First-principles data

[HSE06 ΔSCF on r2SCAN+rVV10 geometries] pristine MgO (100) facet, W atom (in F5W; bonded to 5 F, and to 2 O of the surface) of the adsorbed product of the step WF6 → WF5* + F*, surface concentration Γ = 0.71 nm⁻² (remark: not checked against measurements; the product may have lower forms; less sure, as electrons probably drifted into a level that the hole pulls down; less sure for a transition metal in a compound): core-level W 4f7/2 binding-energy shift (relative to W bonded to 6 F in gaseous WF6) = -5.14 eV
[PBEsol ΔSCF on r2SCAN+rVV10 geometries] pristine Ru(0001), W atom (in Cl4W; bonded to 4 Cl, and to 3 Ru of the surface) of reacted WCl6 (split into Cl4W (on Ru) and 2 × Cl (on Ru)), surface concentration Γ = 0.99 nm⁻² (remark: not checked against measurements; other products may be lower; less sure for a transition metal in a compound): core-level W 4f7/2 binding-energy shift (relative to W bonded to 6 Cl in gaseous WCl6, after adding the adsorbate-free surface's work function) = -5.29 eV
[PBEsol ΔSCF on r2SCAN+rVV10 geometries] clean wurtzite ZnO(10-10), W atom (in F5W; bonded to 5 F, and to O of the surface) of the adsorbed product of the step WF6 → WF5* + F*, surface concentration Γ = 0.75 nm⁻² (remark: not checked against measurements; the product may have lower forms; less sure, as electrons probably drifted into a level that the hole pulls down; less sure for a transition metal in a compound): core-level W 4f7/2 binding-energy shift (relative to W bonded to 6 F in gaseous WF6) = -3.94 eV
[RPBE ΔSCF on r2SCAN+rVV10 geometries] pristine Rh(111), W atom (bonded to 5 Cl, and to 3 Rh of the surface) of intact adsorbed WCl5, surface concentration Γ = 1.01 nm⁻² (remark: not checked against measurements; includes a rearrangement of the slab; may be in another magnetic state; at best metastable, as a reacted form is lower; less sure for a transition metal in a compound): core-level W 4f7/2 binding-energy shift (relative to W bonded to 6 F in gaseous WF6, after adding the adsorbate-free surface's work function) = -7.99 eV